Computed values

- ordered Hf0.5Zr0.5O2 (space group Pc, no. 7), Si on the Hf site paired with La on the Zr site (Si_Hf–La_Zr), polar orthorhombic phase, Hf and Zr in alternate (001) planes, charge -1, C1 symmetry, local vibrational mode: the 2nd highest of 3: DFT (r2SCAN) (remark: may lie within the host's longitudinal optical band) fractional contribution to the kinetic energy of the mode from one oxygen atom located 1.68 Å from the defect silicon 0.27, fraction of the mode's kinetic energy localized on the defect's Si atom 0.26, fractional contribution to the kinetic energy of the mode from one oxygen atom located 1.69 Å from the defect silicon 0.09
- monoclinic zirconium(IV) oxide (space group P21/c, no. 14), Sc on the Zr site paired with Al on the Zr site (Sc_Zr–Al_Zr), charge -1, spin 1/2, about C1 symmetry, nucleus: Sc with 7 O at 2.06 to 2.37 Å, part of the defect, 2.37 Å from the atom with the most spin: hybrid DFT (HSE06) (remark: this charge is never the stable one) site spin magnetisation (Voronoi-cell integration) -0.007 electrons, s-orbital spin population in the atom's PAW sphere -0.001 electrons, PAW-sphere p spin population of the atom -0.002 electrons, atomic d spin population ρ_d (PAW sphere) -0.006 electrons
- HCOOH on free-standing single-layer h-BN, not dissociated, surface concentration 0.74E14 cm-2: r2SCAN+rVV10 shortest H-bond distance r(H···N), adsorbate O-H donor 2.09 Å, largest-magnitude change in O-H bond length on adsorption (signed) 0.010 Å, largest-magnitude change in C-O bond length on adsorption (signed) -0.007 Å, largest-magnitude change in C-H bond length on adsorption (signed) 0.001 Å
- aminated monoclinic HfO2(001), with 3.8 bridging NH2 and 3.8 bridging OH per nm², surface Hf atom (bonded to 5 O and N, and to O of the adsorbate; 1.2 Å below the adsorbate-free surface's top heavy atom) beside intact adsorbed EtOH, coverage 0.95 per nm²: PBEsol ΔSCF on r2SCAN+rVV10 geometries (remark: its lab check passed, but had no case like this; the surface is metastable, as it has a lower form; less sure for a transition metal in a compound) E_B(Hf 4f7/2) − E_B(substrate Hf 4f7/2) -0.15 eV
- selenium-substituted monoclinic Hf0.5Zr0.5O2, space group P21/c, with Se on 3.12% of anion sites, zero external stress, random alloy modelled by one Hf16Zr16O62Se2 SQS: r2SCAN+rVV10 average bond distance of Se to its bonded neighbors 2.638 Å
- amorphous oxide with a metal composition of In:Ga:Zn = 1:2:1, 11 O atoms (those within 4 Å of the defect) at interstitial H (charge -1; as H on metal; nearest metals Ga at 1.5 Å, Ga at 2.6 Å, Ga at 2.8 Å, Ga at 3.4 Å and Zn at 3.4 Å): DFT (r2SCAN) (remark: not checked against measurements; a learned potential made the glass; usually not the lowest form at this charge; includes a lasting rearrangement of the glass; without the cell's charged background, about 0.2 eV higher per unit of positive charge) average initial-state O 1s core-level binding energy shift relative to the same atoms in the defect-free structure 0.06 eV
- bare zinc-blende ZnS(110), O atom (bonded to C, and to Zn of the surface; accepting an H bond from O) of intact adsorbed acetylacetone (enol), coverage 0.82 per nm²: HSE06 ΔSCF on r2SCAN+rVV10 geometries (remark: its lab check passed, but had no case like this; less sure, as electrons probably drifted into a level that the hole pulls down) BE(O 1s) relative to E_vac of the surface prior to adsorption (single-line experimental calibration) 537.71 eV
- GaAlSb2 (space group P-4m2), Ru on Al's site, an ordered alloy: r2SCAN+rVV10 with HSE06 band edges E_ZPL (hole capture, initial charge 0) 0.57 eV, Franck-Condon shift d_FC for capture of a hole by a center of charge 0 0.16 eV, mean phonon energy ħω for hole capture at q = 0 17 meV, lower bound on the HR factor for hole capture at charge 0 9.3, classical activation energy for non-radiative capture of a hole by the defect with charge 0 0.27 eV, emission FWHM at 300 K for hole capture in charge state 0 0.22 eV